DFT results

Task: estimate the SevenNet-0 (machine-learned potential) result for AlGaInN3 in Cm.
Answer: incompressibility 164 GPa

Q: What does MACE-MPA-0 (machine-learned potential) give for O8Sb2Zn3 in C2/c?
A: The incompressibility is 35 GPa.

Task: estimate the r2SCAN meta-GGA result for K2O6SbTa in Fm-3m.
Answer: incompressibility 192 GPa

Task: estimate the DFT-LDA result for GeSSe in P3m1.
Answer: incompressibility 43 GPa

Q: What does rev-vdW-DF2 give for 1T-VS2 in P-3m1 (on the lattice of TiS2)?
A: The incompressibility is 23 GPa.

Task: estimate the DFT (PBEsol) result for GeMgN2 in R-3m.
Answer: incompressibility 199 GPa

Task: estimate the SevenNet-l3i5 (machine-learned potential) result for TiCoIr in Imma.
Answer: incompressibility 203 GPa

Task: estimate the MACE-MPA-0+D3(BJ) (machine-learned potential) result for Ga4Al4N7P in Cm.
Answer: incompressibility 145 GPa